{"compound": "F-43m InAs(111)A on P-3m1 CaMg2As2(0001)", "method": "r2SCAN+rVV10 with HSE06 band edges", "valence offset (film less substrate) [eV]": 0.04, "conduction offset (film less substrate) [eV]": -1.51}
{"compound": "α-Ga₂O₃(0001) covered by YC₂", "method": "r2SCAN with HSE06 band edges", "remark": "this method failed its lab check", "electron barrier [eV]": -0.50, "hole barrier [eV]": 5.12}
{"compound": "orthorhombic TiGe₂(010) on top of rhombohedral MgPdF₆(0001)", "method": "r2SCAN+rVV10", "shortest distance across [Å]": 1.80, "interface dipole [eV]": -4.31}
{"compound": "tetragonal AlInP₂(112) [zincblende (110)]/tetragonal CuBSe₂(101) heterojunction", "method": "r2SCAN+rVV10 with HSE06 band edges", "valence offset (film less substrate) [eV]": -0.49, "conduction offset (film less substrate) [eV]": -0.65}
{"compound": "Cu(111)/Mo-ended A15-type Mo₃Si(110) interface", "method": "r2SCAN+rVV10", "work of separation [J/m²]": 4.25, "work of adhesion (at most twice the metal's surface energy) [J/m²]": 3.71, "contact angle [degrees]": 0, "spacing [Å]": 1.60}
{"compound": "Al₀.₈Ta₀.₂O₁.₇ on a Ge substrate", "method": "dielectric-dependent PBE0", "remark": "a learned potential made the glass; this method failed its lab check", "computed insulator gap [eV]": 7.096}
{"compound": "cubic ZrN(100)/orthorhombic ZnSiN₂(010) contact", "method": "r2SCAN+rVV10 with HSE06 band edges", "remark": "this method failed a lab check: a barrier's change between two metals on one substrate", "electron barrier [eV]": 2.38, "hole barrier [eV]": 2.50}
{"compound": "cubic CoSi₂(111) on top of stannite-type Cu₂CdSnTe₄(001)", "method": "r2SCAN+rVV10", "remark": "this method failed a lab check: work of separation", "work of separation [J/m²]": 0.89}
{"compound": "cubic Cs₂SnCl₆(110)/monoclinic Lu₂WO₆(001) heterojunction", "method": "r2SCAN+rVV10 with HSE06 band edges", "valence offset (film less substrate) [eV]": -1.11, "conduction offset (film less substrate) [eV]": -1.94}
{"compound": "GaN(0001̄) covered by Nb₂AlC", "method": "r²SCAN", "interface energy [J/m²]": -0.76}
{"compound": "monoclinic AlGa₃N₄(010) [wurtzite (11-20)] on top of monoclinic ScAl₃N₄(010) [wurtzite (11-20)]", "method": "r2SCAN+rVV10", "work of separation [J/m²]": 4.45, "shortest distance across [Å]": 1.87, "interface dipole [eV]": 1.19}
{"compound": "cubic LaPd₃(111) on top of SiO₂(101) [P4₁2₁2]", "method": "r2SCAN+rVV10", "shortest distance across [Å]": 2.27, "interface dipole [eV]": -3.43}
{"compound": "P42/mnm FeF2(001) on P42/mnm ZnSb2O6(100)", "method": "r2SCAN+rVV10", "work of separation [J/m²]": 1.42, "shortest distance across [Å]": 1.86, "interface dipole [eV]": -2.31}
{"compound": "tetragonal AgGaS₂(103)/tetragonal CuInS₂(103) heterojunction, lattice match 2", "method": "r2SCAN+rVV10 with HSE06 band edges", "remark": "not checked against measurements", "valence offset (film less substrate) [eV]": -0.49, "conduction offset (film less substrate) [eV]": 0.59}
{"compound": "AlGaN (37.5% Al)–GaN heterointerface on GaN(101̄0)", "method": "HSE06 + SOC", "remark": "this method failed a lab check: barrier for holes", "hole barrier from the first layer into the second [eV]": -0.232}
{"compound": "tetragonal NbP(101) on top of anosovite-type Ta₃N₅(001)", "method": "r2SCAN+rVV10", "remark": "this method failed a lab check: work of separation", "work of separation [J/m²]": 2.14}
{"compound": "Ga substituting for Ge at the NiGe(010)/Ge(001) interface", "system": "1.55×10¹⁴ per cm²", "method": "r²SCAN", "remark": "an idealized interface; this method failed its lab check", "segregation energy (from the interior of Ge) [eV]": -0.62, "segregation energy (from the interior of NiGe) [eV]": -0.11, "partition energy (inside NiGe less inside Ge) [eV]": -0.50}
{"compound": "AlO₀.₃₃N₀.₇₈ on a 4H-SiC substrate", "method": "r2SCAN with hybrid band edges", "remark": "a learned potential made the glass", "hole barrier [eV]": 0.684}
{"compound": "SiGe(110) covered by YS", "method": "r²SCAN", "interface energy [J/m²]": 0.61}
{"compound": "tetragonal CdSiAs₂(110)/orthorhombic LaScO₃(100) heterojunction", "method": "r2SCAN+rVV10 with HSE06 band edges", "valence offset (film less substrate) [eV]": 3.05, "conduction offset (film less substrate) [eV]": -1.34}
{"compound": "tetragonal ZnSnAs₂(110)/cubic ZnSe(110) heterojunction", "method": "r2SCAN+rVV10", "remark": "not checked against measurements", "valence offset (film less substrate) [eV]": 0.88, "conduction offset (film less substrate) [eV]": -0.62}
{"compound": "SiGe(110) covered by Mg₂Cu", "method": "r2SCAN with HSE06 band edges", "remark": "this method failed its lab check", "electron barrier [eV]": 0.67, "hole barrier [eV]": 0.36}
{"compound": "Sn on ZnO(0001)", "method": "r2SCAN with HSE06 band edges", "remark": "this method failed its lab check", "electron barrier [eV]": 0.26, "hole barrier [eV]": 2.23}
{"compound": "Rh(001)/orthorhombic perovskite-type CaZrO₃(001) interface", "method": "r2SCAN+rVV10", "remark": "this method failed a lab check: a work of adhesion's change between two substrates", "work of separation [J/m²]": 1.70, "work of adhesion (at most twice the metal's surface energy) [J/m²]": 1.70, "contact angle [degrees]": 117}